First-principles data

- surface reaction Al(CH3)F2_ads → AlF2_ads + CH3_ads over W(110): optB88-vdW//rev-vdW-DF2 (remark: this method puts whole depositions too far uphill) reaction energy (each species adsorbed separately) -0.20 eV
- AlN(0001), with NH2 on three in four of the top Al atoms and NH3 on the rest, reaction N-H* + MoO2(acac)2 → N-MoO2(acac)* + Hacac (MoO2(acac)2 = bis(acetylacetonato)dioxomolybdenum), 1.00 nm² cell: ωB97M-V//r²SCAN+rVV10 (remark: not checked against measurements; the polar slab has an unscreened field) reaction energy (from the separated reactants to the separated products, with the surface annealed) -0.09 eV
- reaction Ru(cymene)* → Ru* + cymene* on Ru(0001), cymene: p-cymene: RPBE//rev-vdW-DF2 (remark: this method puts whole depositions too far uphill) reaction energy (each species adsorbed separately) 0.74 eV
- Si2(ads) → 2 Si(ads) on Mo(321): optB88-vdW//rev-vdW-DF2 (remark: not checked against measurements; an adsorbate's atoms are at most weakly bonded to each other) reaction energy (each species adsorbed separately) -0.19 eV